DFT results

Crystal	Space group	Method	Result
CaLa2SnO6	R-3	DFT (r2SCAN)	formation energy -3.09 eV per atom
AgInZrBr₆	P3̄1c	r²SCAN+rVV10	nearest neighbours (Zr–Br) 2.64 Å; nearest neighbours (Ag–Br) 2.85 Å; nearest neighbours (In–Br) 3.19 Å